DFT results

compound  symmetry  case  lab value  functional  remark  result
Ga₄NPAs₂  I-42m  -  -  r2SCAN+D3(BJ)  -  calculated Eg (direct) 0.633 eV
W₂MoO₈  Amm2  -  -  AM05+U  -  density of states within about 0.4 eV of the Fermi energy 0.289 states/eV per atom
HfNbMnCo  F-43m  -  -  optB88-vdW  doubtful: it includes the strain energy of another functional's geometry  heat of formation -0.2 eV per atom
SnSe  I4/m  -  SnSe (Pnma): band gap = 0.9 eV (approximate)  r2SCAN  -  calculated largest Eg near the Fermi energy 1.335 eV; calculated gap between the highest occupied and lowest unoccupied levels 1.335 eV
Li₂KSb  -  (010) slab, thickness: approx. 14 Å, indexing: ordered cell, substitution: Ag for outermost Li  -  HISS+SOC  -  calculated band gap Eg 1.7 eV
Sn₂Pd₉Fe  P4/mmm  neutral antisite Pd on the Sn sublattice (Pd_Sn), 24-atom supercell, elemental reference states  -  PBEsol  -  defect formation enthalpy ΔHf 2.0 eV
CsBi2F7  Cmmm  (100) surface, 3.6 Å film  -  HISS  doubtful: it includes the strain energy of another functional's geometry  E_surf 0.2 J/m^2
SrYCuS3  P21/m  neutral S vacancy (next to 2 Sr and 3 Y), 36-atom cell  -  r2SCAN  -  average nearest-neighbor outward relaxation at the defect site -0.008 Å; maximum host-atom displacement 0.023 Å